Calculated properties

rev-vdW-DF2 predicts that the reaction HCl* → Cl* + H* on Al-terminated θ-CuAl2(001) precovered with 5.5 Cl per nm² (1.46 nm² cell) (remark: this method missed its lab check on clean surfaces' barriers) has a reverse E$_a$ relative to isolated adsorbed products of 1.19 eV.

rev-vdW-DF2 gives H$_2$* dissociation to 2 H* on (CH$_3$)$_3$CN/Mo(110) at a coverage of 2.9 (CH$_3$)$_3$CN/nm² (1.75 nm² cell) (remark: this method missed its lab check on clean surfaces' barriers) a reverse E$_a$ relative to isolated adsorbed products of 1.22 eV and a transition-state energy referenced to the vapour-phase reactant of -0.31 eV.

rev-vdW-DF2 gives the reaction H2* + Cl* → HCl* + H* on Ir(111) precovered with 5.8 I per nm² (1.03 nm² cell) (remark: this method missed its lab check on clean surfaces' barriers) a reverse E$_a$ relative to isolated adsorbed products of 0.64 eV.

r²SCAN+rVV10//rev-vdW-DF2 gives the surface reaction HCO_ads → CH_ads + O_ads on Rh(111) with 4.0 × 10¹⁴ cm⁻² of preadsorbed CHC (1.01 nm² cell) (remark: the same calculation in rev-vdW-DF2 missed its lab check on clean surfaces' barriers; the surface itself rearranges; counts from the reactant's rearranged layer; the slab's lower magnetic state isn't used) a reverse E$_a$ relative to isolated adsorbed products of 1.92 eV and a TS energy shift, covered minus clean surface, gas-referenced of 0.49 eV.

r²SCAN+rVV10//rev-vdW-DF2 predicts that the reaction Co(CH2CHCH2)(CO)3* → Co(CH2CHCH2)(CO)2* + CO* on Co/Si-terminated CoSi(100) precovered with 3.8 CO per nm² (1.56 nm² cell) (remark: the same calculation in rev-vdW-DF2 missed its lab check on clean surfaces' barriers; the energy of spin polarization is rev-vdW-DF2's; an adsorbed state may be short-lived; the barrier may be too high, as the path starts above the reactants' lowest state; an earlier saddle may be higher; the slab's lower magnetic state isn't used) has a reverse E$_a$ relative to isolated adsorbed products of 2.56 eV.

r²SCAN+rVV10//rev-vdW-DF2 gives the reaction Ni(Cp)* → Ni* + (Cp)* on Al/Ni-terminated NiAl(110) precovered with 12.8 Al per nm² (0.94 nm² cell) (remark: the same calculation in rev-vdW-DF2 missed its lab check on clean surfaces' barriers; the surface itself rearranges; the barrier may be too high, as the path starts above the reactants' lowest state; the saddle is mainly another motion than the bond's breaking) a reverse E$_a$ relative to isolated adsorbed products of 1.28 eV.

r²SCAN+rVV10//rev-vdW-DF2 predicts that the surface reaction NH$_3$_ads → NH$_2$_ads + H_ads on Ru(10$\bar{1}$5) with 5.9 × 10¹⁴ cm⁻² of preadsorbed C$_2$H$_5$ (1.35 nm² cell) (remark: the same calculation in rev-vdW-DF2 missed its lab check on clean surfaces' barriers; the layer rearranges into a lower form than its reference; the layer has a lower arrangement that the search missed; the layer rearranges into a higher form than its reference, and a lower one may exist; the search may have missed a lower arrangement of the layer) has a reverse E$_a$ relative to isolated adsorbed products of 1.45 eV.

r²SCAN+rVV10//rev-vdW-DF2 gives the reaction SiH2Cl2* → SiHCl2* + H* on Si-terminated CoSi2(111) precovered with 6.3 CH2CHCH2 per nm² (1.12 nm² cell) (remark: the same calculation in rev-vdW-DF2 missed its lab check on clean surfaces' barriers; the surface itself rearranges; an adsorbed state may be short-lived; the search may have missed a lower arrangement of the layer; the barrier may be too low, as DFT didn't follow the whole path; a lower path may have been missed) a reverse E$_a$ relative to isolated adsorbed products of 1.03 eV.

r²SCAN+rVV10//rev-vdW-DF2 predicts that the splitting of surface-bound MoO$_2$Cl$_2$ into adsorbed MoO$_2$Cl and one chlorine adatom on the silicon-terminated (112) face of tetragonal MoSi$_2$ precovered with 12.1 oxygen atoms per square nanometer (1.24 nm² cell) (remark: the same calculation in rev-vdW-DF2 missed its lab check on clean surfaces' barriers; the surface itself rearranges; the layer rearranges into a higher form than its reference, and a lower one may exist; the layer has a lower arrangement that the search missed; the saddle has no imaginary mode on a rigid slab; may include a further rebuilding of the surface; DFT didn't follow the whole path) has a reverse E$_a$ relative to isolated adsorbed products of 1.99 eV.

optB88-vdW//rev-vdW-DF2 predicts that the reaction CH3* → CH2* + H* on Al-terminated RuAl(100) precovered with 7.4 CH3 per nm² (1.07 nm² cell) (remark: the same calculation in rev-vdW-DF2 missed its lab check on clean surfaces' barriers) has a reverse E$_a$ relative to isolated adsorbed products of 1.07 eV and a TS energy shift, covered minus clean surface, gas-referenced of 0.44 eV.